Compound & Symmetry & System & Functional & Remark & Surface energy σ [J m-2] \\
\hline
LiAlGeS4 & I-4 & (121) surface & r2SCAN & may be polar & 0.6 \\
Ni$_{13}$Mg$_{2}$Ca$_{3}$ & R$\bar{3}$m & (10$\bar{1}$4) surface & r2SCAN & - & 1.6 \\
Ca3Ni7B2 & R-3m & (10-11) surface, no spin & r2SCAN & - & 1.5 \\
GaSiO$_{3}$ & P$\bar{3}$1m & (2$\bar{1}$$\bar{1}$2) surface & r2SCAN+rVV10 & - & 1.5 \\
La$_{3}$Ge$_{2}$Si$_{2}$ & C2/m & (20$\bar{1}$) surface & r2SCAN & - & 1.1 \\
In$_{2}$GeSe & I$\bar{4}$2d & (102) surface & r2SCAN+rVV10 & - & 0.6 \\
Si$_{2}$BP & I2$_{1}$2$_{1}$2$_{1}$ & (112) surface & r2SCAN & may be polar & 1.5 \\
ZrAg$_{3}$Te$_{4}$ & Pm & (010) surface & r2SCAN & perhaps lowered by a distortion & 0.1 \\
V$_{4}$Bi$_{6}$CaO$_{20}$ & P$\bar{1}$ & (1$\bar{2}$2) surface & r2SCAN & - & 0.6 \\
CdAg$_{2}$SiSe$_{3}$S & P1 & (100) surface & r2SCAN & - & 0.3 \\
Al$_{5}$Co$_{6}$Mn & Cmmm & (110) surface & r2SCAN & - & 2.5 \\
P$_{4}$Se$_{5}$ & Pna2$_{1}$ & (100) surface & r2SCAN+D4 & perhaps lowered by a distortion & 0.1 \\
Nb$_{8}$Ni$_{2}$O$_{15}$ & C2/c & (10$\bar{2}$) surface & r2SCAN & - & 1.1 \\
GaZn$_{2}$AgS$_{4}$ & I$\bar{4}$2m & (101) surface & r2SCAN & - & 0.6 \\
Mn$_{5}$B$_{3}$ & I4/mcm & (112) surface & r2SCAN & - & 2.8 \\
Bi$_{2}$Th$_{3}$N$_{2}$ & C2/m & (40$\bar{1}$) surface & r2SCAN & - & 0.7 \\
PrLiSb & Pnma & (101) surface & r2SCAN & - & 0.8 \\
Cu$_{3}$AsSe$_{4}$ & Pmn2$_{1}$ & (100) surface & r2SCAN & - & 0.2 \\
Ga$_{5}$CoGd & P4/mmm & (001) surface & r2SCAN & - & 1.1 \\
IrMn$_{3}$La$_{2}$Si$_{4}$ & P$\bar{4}$m2 & (103) surface & r2SCAN & - & 1.3 \\
BeZnSi$_{2}$N$_{4}$ & I$\bar{4}$ & (110) surface & r2SCAN & - & 2.4 \\
Y5AlSe4 & I4/m & (310) surface & r2SCAN & - & 0.6 \\
Zr$_{9}$S$_{2}$ & I4$_{1}$/amd & (105) surface & r2SCAN & - & 1.7 \\
ZrRuZn4 & Cmcm & (021) surface & r2SCAN & perhaps lowered by a distortion & 1.2 \\